r²SCAN predicts that Mg solute at the CSL-matched Cu(111)‖W(110) interface (interfacial solute density of one atom per 1.11 nm², 10:8 surface cells in coincidence at 5.3°, tungsten layer strained by -0.3% and -2.3%) (remark: not checked against measurements; an idealized interface, with no sites tried inside the W; the conductor would break within itself first) has a free-surface segregation energy from a substitutional site in bulk Cu (negative if bound) (solute on the W fracture surface) of -0.55 eV.